Computed values

TiN (100), bare, bis(ethylbenzene)molybdenum adsorbed on a full inhibitor layer of acetic acid (bound by AcOH → C2H3O2* + ½ H2; 5.6 per nm²), less one molecule per cell,, 1.78 nm² supercell; optB88-vdW//r2SCAN+rVV10 (remark: not checked against measurements); molecular adsorption energy (negative if bound): -1.29 eV
bare (0001) face of ruthenium, H2O adsorbed on a full inhibitor layer of ethanethiol (bound by EtSH → C2H5S* + ½ H2; 6.3 per nm²), 1.57 nm² supercell; optB88-vdW//r2SCAN+rVV10 (remark: r2SCAN+rVV10 missed its lab check on layers' densities and losses); molecular adsorption energy (negative if bound): -0.06 eV
amorphous Ta₂O₅ with 4.7 OH per 100 Å² of surface, tetrakis(dimethylamido)hafnium adsorbed on a full inhibitor layer of ethanol (bound by EtOH + OH* → C2H5O* + H2O; 4.7 per nm²), 1.27 nm² supercell; optB88-vdW//r2SCAN+rVV10 (remark: not checked against measurements; one patch of a glass that a learned potential made; the slab has a lower form); molecular adsorption energy (negative if bound): -1.47 eV
bare W(110), TaCl5 adsorbed on a full inhibitor layer of butanethiol (bound by BuSH → C4H9* + S* + ½ H2; 2.7 per nm²), 1.48 nm² cell; optB88-vdW//r2SCAN+rVV10 (remark: not checked against measurements; it binds more strongly between the inhibitors); molecular adsorption energy (negative if bound): -0.98 eV